Calculated properties

We ran r2SCAN ΔSCF on r2SCAN+rVV10 geometries on an S atom (bonded to H and C, and to Hf of the surface; donating an H bond to O) of intact adsorbed EtSH on monoclinic HfO2(001) after fluorination, with 7.6 F atoms/nm² in bridge sites (coverage 0.95 per nm²) (remark: not checked against measurements; one of several forms of this termination; the surface is metastable, as it has a lower form) and found that its ΔEB(S 2p3/2) relative to S bound to H and C in C₂H₅SH(g) is -0.03 eV, its initial-state part of the S 2p3/2 shift (relative to S bonded to H and C in gaseous EtSH) is 1.52 eV and its final-state (screening) part of the S 2p3/2 shift (relative to S bonded to H and C in gaseous EtSH) is -1.55 eV.